Compound; Space group; System; Theory; Remark; Result
amorphous HfO2 with 6.7 OH per nm²; -; "reaction MoCl5 → MoCl4* + Cl* at a full inhibitor layer of acetylacetone (enol) (bound by Hacac + OH* → C5H7O2* + H2O; 3.3 per nm²), less one molecule per cell,, 1.19 nm² cell"; r2SCAN+rVV10; "not checked against measurements; one patch of a glass that a learned potential made; the top may be a constrained point on the way into the layer"; "ΔETS (vs. separated reactants) -0.26 eV; shift of the transition-state energy by the inhibitor, inhibited less uninhibited surface, each at its best site 2.32 eV"
RuCl(CO)2 adsorbed on Al-terminated RuAl(100); -; -; RPBE//rev-vdW-DF2; the same calculation in rev-vdW-DF2 missed its lab check; formation energy relative to Ru(s), CH4(g), H2O(g), HCl(g) and H2(g) 1.46 eV
an isolated pair of neutral Ga and Pd atoms; -; lowest electronic state found, relative to the separate atoms; scalar-relativistic Hartree-Fock; not checked against measurements; "V(r = 0.7 Å) 645.0 eV; V(r = 0.8 Å) 392.5 eV; V(r = 0.9 Å) 246.7 eV; V(r = 1 Å) 157.3 eV; V(r = 1.1 Å) 101.1 eV; V(r = 1.2 Å) 63.34 eV"
4H-SiC (P63mc) with Ge on 2.78% of the C sites (1.3×10²¹ cm⁻³); -; periodic array of neutral dopants, site beside 4 Si (quasi-cubic), at the undoped r2SCAN lattice, site symmetry 3m, no spin-orbit coupling; LAK on r2SCAN geometries; "not checked against measurements; another form is close in energy, and other methods may prefer it; the valence band edge is ill-defined"; "energy of the lowest VBM-derived level in the doped crystal relative to the undoped VBM -0.237 eV; spectral weight of the lowest sublevel of the split valence band edge 64 %; doping-induced shift of the second-lowest sublevel of the split valence band edge 0.723 eV; SW of the 2nd-lowest VBM sublevel 31 %"
pseudomorphic Au on Ir(110); -; -; r2SCAN+rVV10; this method missed its lab check on wetting; "ΔEf (ML 1) per atom vs. unstrained bulk metal, negative for wetting -0.63 eV; differential formation energy per atom of monolayer 2 (reference: unstrained bulk metal) -0.02 eV; differential formation energy per atom of monolayer 3 (reference: unstrained bulk metal) -0.01 eV; change in surface free energy from the first ML at 0 K, with the metal chemical potential set to the bulk metal -0.97 J/m²; Eb(1 ML) = (E_slab + N E_atom − EML/slab)/N 4.45 eV; energy of the substrate-capped first monolayer relative to the uncapped overlayer, per film atom 1.83 eV"
amorphous InGaZnO4; -; "O atom (bonded to 2 In, 1 Ga and 1 Zn; 2.82 Å from the defect) at interstitial H (charge -1; as a hydroxyl; nearest metals Ga at 2.3 Å, In at 2.8 Å, In at 2.9 Å, In at 3.2 Å and In at 3.3 Å)"; r2SCAN meta-GGA; "such values missed their lab check; a learned potential made the glass; it may ionize in a larger cell; metals trap two of the electrons, and in HSE06 such forms are almost never as stable as charge +1"; "¹⁷O quadrupolar coupling constant C_Q 2.31 MHz; quadrupole asymmetry parameter η 0.46"
bare (0001)-oriented Ru relative to (0001)-oriented β-Si3N4 with surface group densities of 6.0 nm⁻² for OH and 6.0 nm⁻² for NH; -; "initial uptake of tricarbonyl(trimethylenemethane)ruthenium after the inhibitor acetylacetone (enol) (100 Pa; a layer with a one-molecule gap in each cell wherever it stays), precursor supplied at 10 Pa"; transition-state theory on rev-vdW-DF2//r2SCAN+rVV10 (no better than guessing on published processes); "this method missed its lab check on sticking probabilities; first steps on ideal surfaces, not a film's selectivity; the limits are for a further step that takes 1 s or no time; the slab has a lower form; this approach missed its lab check on selectivity; uptake on Ru(0001) is rough; uptake on hydroxylated Si3N4 may be too low"; "lower limit of the base-10 logarithm of the rate of uptake on Ru(0001) relative to that on hydroxylated Si3N4 at 250 °C 11.1; lower limit of the base-10 logarithm of the rate of uptake on Ru(0001) relative to that on hydroxylated Si3N4 at 350 °C 9.3; upper bound on log10 of the Ru(0001):hydroxylated Si3N4 uptake-rate ratio at 250 °C 13.5; upper bound on log10 of the Ru(0001):hydroxylated Si3N4 uptake-rate ratio at 350 °C 12.3"
Al(CH3)2ClI(ads) → Al(CH3)2I(ads) + Cl(ads) on Al-terminated Al3Ti(110); -; -; rev-vdW-DF2; "this method missed its lab check; a lower path, on which other bonds change too, may exist"; transition-state energy relative to the adsorbed reactant 0.73 eV
Rh; Fm-3m; cleavage through a sheet of interstitial H in the (111) plane, 4.0 H per nm² or 1 per 4 primitive cells of the plane, neutral cell, cut between atomic planes 2.19 Å apart; PBEsol on rescaled r2SCAN geometries; "not checked against measurements; may be of another magnetic state"; "change in the work of rigid separation from the pure host value, per hydrogen atom -0.70 eV; peak cohesive stress in unrelaxed cleavage, approximated by the stress at r2SCAN's peak-stress opening 35.1 GPa; relative change in peak traction compared with the pure crystal, estimated at the r2SCAN peak opening -7.3 %"
a-SiO2 (4.1 OH/nm²); -; "reaction O-H* + HfCp(OMe)3 → O-Hf(C5H5)(OMe)2* + MeOH (HfCp(OMe)3 = (cyclopentadienyl)trimethoxohafnium) at a full inhibitor layer of acetic acid (bound by AcOH + OH* → C2H3O2* + H2O; 3.4 per nm²), supercell area of 1.45 nm²"; r2SCAN+rVV10; "one patch of a glass that a learned potential made; the slab has a lower form"; "atoms-in-molecules (AIM) charge of the reacting H atom at the transition state 0.66 e; atoms-in-molecules (AIM) charge of the reacting Hf atom at the transition state 2.56 e"
disordered RuO2 layer on Ru(0001), with 3.8 OH per nm² (a model of ruthenium's native oxide); -; "reaction [C2H3O2]* + Ru(tmm)(CO)3 → [C2H3O2]Ru(tmm)(CO)2* + CO (Ru(tmm)(CO)3 = tricarbonyl(trimethylenemethane)ruthenium) at a full inhibitor layer of acetic acid (bound by AcOH + OH* → C2H3O2* + H2O; 3.8 per nm²), less one molecule per cell,, 1.57 nm² cell"; rev-vdW-DF2//r2SCAN+rVV10; "not checked against measurements; its electronic state is in doubt; one patch of a glass that a learned potential made; the reference layer relaxed to a lower form"; "energy change of reaction from isolated reactants to adsorbed products 0.95 eV; E(separated products) − E(separated reactants) 1.17 eV"
AlN; -; Ru_Al defect, net magnetization 0 μB (q = +1), 1 μB (q = 0); r2SCAN meta-GGA; such energies were too low in their lab check; "vertical emission energy for radiative capture of an electron by the defect in charge state +1 1.86 eV; vertical photoionization energy for electron emission from charge state 0 3.32 eV; vertical transition energy for radiative hole capture, initial charge state 0 1.59 eV; optical ionization energy (vertical) for hole detrapping from charge +1 3.04 eV"
Al(CH3)I adspecies on the Al termination of Al3Ta(110); -; -; optB88-vdW//rev-vdW-DF2; the same calculation in rev-vdW-DF2 missed its lab check; formation energy taking Al(s), CH4(g), HI(g) and H2(g) as the reference states -1.59 eV
step in which adsorbed CH3CH2OH and adsorbed F react to give adsorbed CH3CH2O and adsorbed HF on Ru(0001); -; -; r2SCAN+rVV10//rev-vdW-DF2; "the same calculation in rev-vdW-DF2 missed its lab check; a lower minimum lies just before the saddle"; activation barrier with respect to the separately adsorbed reactants 0.19 eV
gas-phase reaction Se(OEt)2 → Se(OH)(OEt) + C2H4; -; -; transition-state theory on r2SCAN-D4//PBE0-D3(BJ); not checked against measurements; "common logarithm of the unimolecular rate coefficient in the high-pressure limit (s⁻¹), 200 °C -9.9; common logarithm of the unimolecular rate coefficient in the high-pressure limit (s⁻¹), 300 °C -5.7; common logarithm of the unimolecular rate coefficient in the high-pressure limit (s⁻¹), 400 °C -2.7"
Al(CH3)F2(ads) → AlF2(ads) + CH3(ads) on mixed-terminated (Al/Ir) IrAl(110); -; -; rev-vdW-DF2; this method puts whole depositions too far uphill; ΔE_rxn (species adsorbed separately) -0.10 eV
pristine Si(001)(2×1); -; "band of the bend of SiH bonded to two Cl and Si (the higher in wavenumber of 2 such; one mode per cell) at the reacting site after the step SiH2Cl2(g) → SiHCl2* + H* (at the two atoms of one dimer (bare Si and bare Si)), simulation cell of 2.4 nm²"; r2SCAN+rVV10; "not checked against measurements; this method's intensities are noisy on Si and Ge, and weak ones by twofold or more; the product may have lower forms"; IIR per cell (E ⊥ surface) 0.1 km/mol
bare Cu(111); -; "reaction [C2F3O2]* + HfCp(NMe2)3 → NMe2* + [C2F3O2]Hf(C5H5)(NMe2)2* (HfCp(NMe2)3 = (cyclopentadienyl)tris(dimethylamido)hafnium) at a full inhibitor layer of CF3COOH (bound by CF3COOH → C2O2F3* + ½ H2; 6.1 per nm²), 1.48 nm² cell"; r2SCAN+rVV10; "not checked against measurements; a surface atom is drawn up, over an unknown barrier"; energy change of reaction from isolated reactants to adsorbed products 0.78 eV
amorphous In-Ga-Zn oxide (In:Ga:Zn = 1:1:4); -; "O atom (bonded to 4 Zn; 3.90 Å from the defect) at interstitial H (charge +1; as a hydroxyl; nearest metals Zn at 2.4 Å, Zn at 2.4 Å, Zn at 2.5 Å, Zn at 2.7 Å and Zn at 2.8 Å)"; LAK on r2SCAN geometries; "such values missed their lab check; a learned potential made the glass"; ¹⁷O quadrupolar coupling constant C_Q 2.57 MHz
vacancy-compensated Sc-doped Pca2₁ ZrO2, Sc on 6.25% of cation sites and vacancies on 1.56% of O sites; -; (001) film, +3% biaxial strain, Zr30Sc2O63 SQS cell, homogeneous polarization switching with polar and spacer layers interchanged; HSE06 on r2SCAN+rVV10 geometries; -; calculated band gap Eg (at the transition state) 5.04 eV
β-Ga2O3; -; Mn_Ga defect, charge 0, spin 2, on the Ga site with 6 O at a mean 2.00 Å, about C1 symmetry, nucleus: Ga with 4 O at 1.83 to 1.87 Å, 3.31 Å from the atom with the most spin; r2SCAN on HSE06 geometries; -; "nuclear quadrupole coupling constant (NQCC) of gallium-69 15.5 MHz; spin density integrated over the atom's Voronoi cell 0.005 electrons"
clean (10-10)-oriented GaN surface; -; "C atom (in CH3; bonded to 3 H, and to Ga of the surface) of reacted SiMe3(NMe2) (split into C4H12NSi (on Ga and N) and CH3 (on Ga)), 1.01 nm⁻² coverage"; PBEsol ΔSCF on r2SCAN+rVV10 geometries; "not checked against measurements; other products may be lower"; EB(C 1s) − EB(C 1s of C bonded to 3 H and one Si in SiMe3(NMe2) gas) -0.99 eV
α-Al2O3; R-3c; C on O's site next to a vacancy of O, charge +2, atom: Al with 4 O at 1.80 to 2.09 Å and 1 C at 1.96 Å, 2.0 Å from the defect; r2SCAN ΔSCF; such values missed their lab check, which had only other elements; "Al 2p core-level shift relative to the perfect crystal 0.13 eV; Al 2p initial-state CLS vs. defect-free bulk 0.38 eV; final-state term of the Al 2p CLS (referenced to the defect-free bulk) -0.25 eV"
reaction Al(acac)(CH3)2* → Al(CH3)2* + acac* on Al-terminated θ-CuAl2(001); -; acac: acetylacetonate; harmonic transition-state theory on r2SCAN+rVV10//rev-vdW-DF2; "the same calculation in rev-vdW-DF2 missed its lab check on barriers; the surface itself rearranges"; log10 of the reverse rate coefficient in s⁻¹ per surface site at 300 °C, for unit coverages of the reacting species 9.0